According to GGA-PBE, HfZr2TiO8 (P-42m) (+1.5% biaxial strain in the (001) plane) has a strain along the (001) plane normal of -1.074 %. At the PET-OMAD-S (machine-learned potential) level, cubic InN shows an enthalpy of formation of -0.01 eV/atom. Experiment gives InN (wurtzite, P63mc) a formation enthalpy of -21 kJ/mol (298 K). According to optB86b-vdW, NbWS4 (P-6m2) has a density of states within about 0.2 eV of the Fermi energy of 0.431 states/eV per atom. According to PET-OMat-S (machine-learned potential), HfW$_2$TiO$_8$ (No. 10) (+2.4% (001) biaxial strain) (remark: doubtful: it relaxed to a cell whose proportions differ from the given one's by over 8%) has a mean atomic volume of 12.2 Å³/atom. According to PBE+D3(BJ), TaWS$_2$Se$_2$ (No. 156) (+0.5% (0001) biaxial strain) has a strain energy of 0.663 meV per atom and a mean in-plane stress (negative in compression) of 1.230 GPa. According to SevenNet-l3i5+D3(BJ) (machine-learned potential), LaOBiSe$_2$ (No. 129) has an enthalpy of formation of -1.78 eV/atom. At the GGA-PBE level, Ta$_4$NbHfC$_4$ (No. 12) (same cell size and shape as Ta$_4$NbVC$_4$) shows a density of states within about 0.2 eV of the Fermi energy of 0.297 states/eV per atom. At the LAK level, CaPbPBr (Pmm2) shows an enthalpy of formation of -1.02 eV/atom. At the AM05 level, CsCl-type TiCo (-1.5% axial strain in the [111] direction) (remark: doubtful) shows a theoretical energy gap of 0.00 eV. Measurements on unstrained TiCo (Pm-3m) find a band gap of 0 eV (a metal, no gap). According to SevenNet-0 (machine-learned potential), LiScTe$_2$ (No. 160) has a mean atomic volume of 34.1 Å³/atom. According to GGA-PBE, NaLiSe (No. 216) (-2.25% (001) biaxial strain) has an electron band mass of 0.26 m0. According to PET-OMat-S (machine-learned potential), a sheet of VSnS4 (+0.75% biaxial strain in its plane) has a strain energy of 1.055 meV per atom and an average in-plane stress σ$_{2D}$ (+ tensile, − compressive) of 0.607 N/m. At the PET-OMat-S (machine-learned potential) level, SnGe$_3$Te$_4$ (No. 166) shows an enthalpy of formation of -0.13 eV/atom. At the GGA-PBEsol level, a sheet of InGaSe2 (-0.75% biaxial strain in its plane) shows an electron band mass of 0.16 m0. At the DFT-LDA level, Zn2AsBr (R3m) (remark: doubtful) shows a c$_{44}$ of 9.33 GPa, a Poisson's ratio ν$_H$ in the Hill approximation of 0.376, a longitudinal acoustic velocity (polycrystalline average) of 3.348 km/s, a transverse acoustic velocity v$_T$ in polycrystalline form of 1.492 km/s and a Θ$_D$ (elastic) of 174.9 K. According to SevenNet-l3i5 (machine-learned potential), AuLuSSe (No. 160) (remark: without LO-TO splitting) has a highest phonon wavenumber at q = 0 (without LO–TO splitting) of 193 1/cm.